Calculated properties

[DFT (r2SCAN)] amorphous InGaZnO4 with a low mass density of 5.24 g cm⁻³, O vacancy with one H 3.8 Å away (charge 0; as H on metal; the missing O was bonded to 1 In and 2 Zn; the metals nearest to the vacant site are Zn at 1.8 Å, In at 1.9 Å, Zn at 2.1 Å, Zn at 2.5 Å and Zn at 3.2 Å) (remark: not checked against measurements; a learned potential made the glass; this form is never the stable one in HSE06): second-moment width √M_2 of the full In, Ga and H ESR hyperfine envelope = 97.8 mT, square root of the second central moment of the full EPR spectrum due to In, Ga and H hyperfine interactions without the nucleus contributing most = 11.9 mT, spin participation ratio (as a fraction of a cell of about 170 atoms) = 0.056